Calculated properties

We ran optPBE-vdW on Li10ZnAgCu2 [C2] (remark: doubtful: it includes the strain energy of another functional's geometry) and found that its E_mix (ref. Li5AgCu and Li5ZnCu, both Imm2) is -3.783 meV/atom.